Simulation summary

* ZrO2:Lu (Pca2₁, 6.25% cation-site substitution, 1.56% of O sites vacant for charge balance), (001) film, ε_xx = ε_yy = +2%, single SQS cell (Zr30Lu2O63), lowest unconstrained switching pathway found, 32 f.u. switched: HSE06 on r²SCAN+rVV10 geometries calculated band gap (at the transition state) 5.12 eV